First-principles data

DFT (PBEsol) gives ordered Ga0.5Al0.5P (P-4m2) (uniaxial strain ε = +3% along [100]) a lowest optical phonon at the zone centre (negative if imaginary) of 118.9 cm⁻¹, a mean lattice thermal conductivity at 300 K of 43.55 W/(m K), a lattice thermal conductivity across the c axis at 300 K of 47.18 W/(m K), a lattice thermal conductivity along the c axis at 300 K of 36.28 W/(m K) and a mean lattice thermal conductivity at 300 K with a single isotope of each element of 44.58 W/(m K). HSE06 hybrid DFT predicts that Nb5In (P4/mmm) (+1.2% biaxial strain in the (001) plane) has a lowest optical phonon at the zone centre (negative if imaginary) of 91.08 cm⁻¹. r2SCAN meta-GGA gives MgNdPtGe2 (I-4m2) a density of states within about 0.2 eV of the Fermi level of 0.763 states/eV per atom, a spin polarisation near the Fermi level of 64.55 % and a largest spin moment on one atom of 3.202 μB. HSE06 hybrid DFT gives ordered In0.25Ga0.75N (Pm) an energy of formation of -0.36 eV/atom. DFT (PBEsol) gives Nb6TaAl (Cmmm) an elastic Debye temperature of 312.2 K. r²SCAN+D3(BJ) predicts that BeMn2O8 (P-3m1) has a lowest optical phonon at the zone centre (negative if imaginary) of -68.60 cm⁻¹. SOGGA gives Ta2Nb2AsP3 (Cm) a volume of 15.7 Å³/atom. DD-r²SCANH predicts that LaHfSbO6 (P312) has a calculated smallest direct gap of 6.439 eV. r2SCAN meta-GGA gives TlCu3O2 (P2) a lowest optical phonon at the zone centre (negative if imaginary) of 21.73 cm⁻¹. DFT (PBEsol) predicts that Ca2La4CoNi3 (Cm) (-2% isotropic strain within the (001) plane) has a lowest optical phonon at the zone centre (negative if imaginary) of 55.91 cm⁻¹. r2SCAN meta-GGA predicts that Ti2AgAl3 (Cmmm) has a density of states within about 0.2 eV of the Fermi level of 0.479 states/eV per atom, a Drude plasma energy (mean over directions) of 3.690 eV and a resistivity times mean free path, ρλ (mean over directions) of 17.81 10⁻¹⁶ Ω m². r2SCAN meta-GGA gives Cs2RbTlPd2S4 (Cm) (applied [001]–[010] shear of +2.25%) a static permittivity of 12.8. HSE06 hybrid DFT predicts that ZnAsP (I2_12_12_1) has a transverse speed of sound in a polycrystal of 2.784 km/s and an elastic Debye temperature of 337.4 K. HSE06 hybrid DFT predicts that BaMnNiSbAs (C222_1) (remark: doubtful) has a volume of 24.4 Å³/atom. SOGGA gives ScInAl2N4 (R-3m) a calculated smallest direct gap of 2.286 eV. rMS-RPBEl gives Sr2IrRhN2 (Pmmm) a density of states within about 0.2 eV of the Fermi level of 0.344 states/eV per atom. r2SCAN meta-GGA predicts that K2GeClBr3 (Immm) has a volume of 33.4 Å³/atom. DFT (PBEsol) gives W2CSi (Pmc2_1) a volume of 12.5 Å³/atom. HSE06 hybrid DFT gives KB3S5 (P1) a calculated band gap of 3.60 eV. DFT (PBEsol) gives TaB3 (C2/m) (using the VB3 cell parameters) an electron-phonon coupling constant λ of 0.149 and an electrons' mean free path at 300 K of 41.56 nm. DFT (PBEsol) gives NaAgPbSnCl6 (R3) a transverse speed of sound in a polycrystal of 1.099 km/s and an elastic Debye temperature of 123.2 K. HSE06+D3 gives HBr phase III (Cmc21) (at 1.5 GPa) a calculated smallest direct gap of 5.993 eV. MACE-MPA-0 (machine-learned potential) gives La2CuAl3 (Cm) a bulk modulus of 53 GPa. DFT (PBEsol) predicts that VZn3 (P6_3/mmc) (remark: doubtful) has a spin polarisation near the Fermi level of 25.14 %.